Au<sub>4</sub>Ca<sub>2</sub>Ge<sub>3</sub>In (P-4m2)
functional: r²SCAN
reflectance (450 nm): 48 %
reflectance (550 nm): 44 %
reflectance (633 nm): 53 %
reflectance (650 nm): 56 %

KPbInBr6 (P-31c)
functional: r2SCAN+rVV10
electron mass (in the ab plane): 2.8 m_e
electron mass (along c): 2.7 m_e